Calculations on PbHF5 in C2/c with r²SCAN+rVV10 yield a nearest neighbours (H–F) of 1.14 Å and a nearest neighbours (Pb–F) of 1.97 Å.